First-principles data

In3Sn (P4/mmm), neutral indium vacancy (site 1 of 2), In-rich limit, 32-atom supercell by LDA (remark: doubtful) => formation enthalpy 0.40 eV
NbOCl2Br (C2), neutral oxygen vacancy, 30-atom host supercell, chemical potentials taken from the elemental phases by vdW-DF-cx (remark: doubtful: it includes the strain energy of another functional's geometry) => formation enthalpy 5.00 eV
ordered Ta0.75Nb0.25P (Pmm2), neutral phosphorus vacancy (site 1 of 4), 32-atom host supercell, chemical potentials taken from the elemental phases by MACE-MPA-0 (machine-learned potential) => formation enthalpy 3.44 eV
Fe8Pt (I4/mmm), neutral Pt-on-Fe antisite (next to 12 Fe and 2 Pt), 27-atom cell, Fe-rich by HSE06 (remark: doubtful: it includes the strain energy of another functional's geometry) => formation enthalpy 0.81 eV
B2 WMo (Pm-3m), neutral W vacancy, 32-atom cell, Mo-rich by PBEsol => formation enthalpy 3.15 eV
MnPt5P (P4/mmm), neutral nitrogen interstitial, 28-atom host supercell, chemical potentials taken from the elemental phases by HSE06 (remark: doubtful: it includes the strain energy of another functional's geometry) => formation enthalpy 3.19 eV
Cd3HgZn2Te6 (P1), neutral tellurium vacancy (site 6 of 6), 36-atom host supercell, chemical potentials taken from the elemental phases by HSE06 => formation enthalpy 1.87 eV
Nb5Si4 (P63/mcm), neutral silicon vacancy (8-fold site), Nb-rich limit, 36-atom supercell by r²SCAN+SOC (remark: doubtful: it includes the strain energy of another functional's geometry) => formation enthalpy -1.47 eV